Simulation summary

| Crystal | Symmetry | Case | Functional | Remark | Result |
|---|---|---|---|---|---|
| w-BN | - | neutral native B interstitial, 48 atoms per supercell | r²SCAN | - | M_tot per cell 1 Bohr magnetons |
| B3AlP4 | P-4m2 | neutral P vacancy (next to 2 B), 32-atom cell | RPBE | - | M_tot per cell 1 Bohr magnetons; largest atomic spin magnetic moment 0.048 Bohr magnetons |
| tetragonal ZnF2 | - | neutral native F interstitial, 24 atoms per supercell | r²SCAN | - | M_tot per cell 1 Bohr magnetons; largest atomic spin magnetic moment 0.443 Bohr magnetons |
| Ba2ZrTiO6 | P4mm | substitutional Ta impurity at the Ti site, substitution level 1/4 | LDA+U | doubtful | M_tot per cell 0.318 Bohr magnetons; largest atomic spin magnetic moment 0.066 Bohr magnetons |
| AlBN2 | Pm | substitutional C impurity at the N site (4-fold site), substitution level 1/16 | r²SCAN | - | M_tot per cell 0.998 Bohr magnetons; largest atomic spin magnetic moment 0.349 Bohr magnetons |
| InGa3TeSe3 | P3m1 | substitutional P impurity at the Se site (site 2 of 3), substitution level 1/12 | vdW-DF-cx | doubtful: the moment doesn't fit the electron count, so bands are partly filled on this k-mesh | M_tot per cell 0.555 Bohr magnetons; largest atomic spin magnetic moment 0.094 Bohr magnetons |
| Ge3Br2I4 | P-3m1 | neutral I vacancy (site 2 of 2), 36 atoms per supercell | LDA | doubtful: the moment doesn't fit the electron count, so bands are partly filled on this k-mesh | M_tot per cell 0.759 Bohr magnetons; largest atomic spin magnetic moment 0.085 Bohr magnetons |
| SnO2 | I-42d | neutral Sn vacancy, 24-atom cell | r²SCAN | - | M_tot per cell 4 Bohr magnetons |
| delafossite AgAlO2 | R-3m | substitutional Mg impurity at the Al site, substitution level 1/7 | GGA-PBE | - | M_tot per cell 1 Bohr magnetons; largest atomic spin magnetic moment 0.073 Bohr magnetons |
| zinc-blende GeC | - | substitutional P impurity at the C site, x_P = 25% | PBEsol+D3(BJ) | doubtful | M_tot per cell 0.333 Bohr magnetons; largest atomic spin magnetic moment 0.029 Bohr magnetons |
| MgZnO2 | R3m | substitutional Ni impurity at the Zn site (site 1 of 2), substitution level 1/8 | GGA-PBEsol | - | M_tot per cell 2.029 Bohr magnetons; largest atomic spin magnetic moment 1.516 Bohr magnetons |
| 3C-SiC | F-43m | neutral Si vacancy, 32 atoms per supercell | GGA-PBEsol | - | M_tot per cell 2 Bohr magnetons; largest atomic spin magnetic moment 0.212 Bohr magnetons |
| trigonal Se | P3121 | neutral H interstitial, 27-atom cell | PBE+D3 | doubtful | M_tot per cell 0.333 Bohr magnetons; largest atomic spin magnetic moment 0.140 Bohr magnetons |
| In2GaAlP4 | R3m | neutral P vacancy (next to 1 Ga and 3 In), 32 atoms per supercell | LDA | doubtful | M_tot per cell 0.000 Bohr magnetons; largest atomic spin magnetic moment 0.000 Bohr magnetons |
| LiAsF6 | R-3 | neutral F interstitial, 32-atom cell | GGA-PBE | - | M_tot per cell 1 Bohr magnetons; largest atomic spin magnetic moment 0.557 Bohr magnetons |
| CrF3 | R-3c | Mn substituting for Cr, 1 in 8 | GGA-PBEsol | - | M_tot per cell 25 Bohr magnetons; largest atomic spin magnetic moment 3.890 Bohr magnetons |
| YSc2InN4 | R-3m | neutral In vacancy, 32 atoms per supercell | r²SCAN | doubtful | M_tot per cell 0.983 Bohr magnetons |
| MgZnF4 | Cmmm | substitutional Li impurity at the Zn site, substitution level 1/4 | GGA-PBE | doubtful | M_tot per cell 1 Bohr magnetons |
| Ga3Al2As5 | Cm | substitutional Fe impurity at the Ga site (site 1 of 3), substitution level 1/9 | SCAN | - | M_tot per cell 5 Bohr magnetons; largest atomic spin magnetic moment 3.583 Bohr magnetons |
| LiHS | Pmc21 | substitutional Mn impurity at the Li site, x_Mn = 25% | GGA-PBE | - | M_tot per cell 4 Bohr magnetons; largest atomic spin magnetic moment 3.567 Bohr magnetons |
| α-cristobalite SiO2 | - | neutral Si vacancy, 24 atoms per supercell | GGA-PBE | - | M_tot per cell 4 Bohr magnetons; largest atomic spin magnetic moment 0.560 Bohr magnetons |
| CaCl2-type TiO2 | - | substitutional vanadium impurity at the Ti site, -1.2% biaxial strain in the (100) plane, 1/8 doping | mBJ | - | M_tot per cell 1 Bohr magnetons; largest atomic spin magnetic moment 0.862 Bohr magnetons |
| open-framework Si (Si24) | Cmcm | neutral Si vacancy (site 2 of 3), 60-atom cell | HSE03 | doubtful | M_tot per cell 0.000 Bohr magnetons |
| Al6SbAs5 | P31m | neutral As vacancy (site 2 of 2), 36 atoms per supercell | GGA-PBEsol | doubtful: the moment doesn't fit the electron count, so bands are partly filled on this k-mesh | M_tot per cell 0.553 Bohr magnetons; largest atomic spin magnetic moment 0.043 Bohr magnetons |
| cubic perovskite CsMgF3 | - | substitutional In impurity at the Mg site, x_In = 25% | GGA-PBEsol | - | M_tot per cell 0.969 Bohr magnetons; largest atomic spin magnetic moment 0.317 Bohr magnetons |
| HfSnO4 | Cmmm | neutral Sn vacancy, 24 atoms per supercell | GGA-PBEsol | - | M_tot per cell 3.986 Bohr magnetons; largest atomic spin magnetic moment 0.611 Bohr magnetons |
| LaYTa2O8 | P2 | substitutional Zr impurity at the Ta site (site 1 of 2), substitution level 1/4 | GGA-PBEsol | - | M_tot per cell 0.944 Bohr magnetons; largest atomic spin magnetic moment 0.106 Bohr magnetons |
| zinc-blende InAs | F-43m | neutral In vacancy, 32-atom cell | GGA-PBEsol | doubtful | M_tot per cell 0.340 Bohr magnetons; largest atomic spin magnetic moment 0.020 Bohr magnetons |
| Zn3In2S6 | P3m1 | neutral Zn vacancy (site 3 of 3), 33 atoms per supercell | r2SCAN+D3(BJ) | doubtful: the moment doesn't fit the electron count, so bands are partly filled on this k-mesh | M_tot per cell 0.843 Bohr magnetons; largest atomic spin magnetic moment 0.071 Bohr magnetons |
| Mg4SnSiO8 | F-43m | substitutional P impurity at the O site (next to 1 Si), x_P = 12.5% | mBJ | - | M_tot per cell 1 Bohr magnetons; largest atomic spin magnetic moment 0.477 Bohr magnetons |
| GeSi2N4 | Pm | C substituting for N (site 2 of 8), 6.25% C | r²SCAN | - | M_tot per cell 1 Bohr magnetons; largest atomic spin magnetic moment 0.401 Bohr magnetons |
| In2AlN3 | P3m1 | neutral interstitial F, 36 atoms per supercell | GGA-PBEsol | doubtful: the moment doesn't fit the electron count, so bands are partly filled on this k-mesh | M_tot per cell 0.750 Bohr magnetons; largest atomic spin magnetic moment 0.169 Bohr magnetons |